Ti3Se4 (No. 176), Ag-on-Ti substitution, substituted fraction x = 1/12 | HSE06 (remark: doubtful: it includes the strain energy of another functional's geometry) | ΔE_sub: 2.9 eV
Be12Au (I4/mmm), Ag substituting for Au, 1 in 4 | r2SCAN | ΔE_sub: 0.5 eV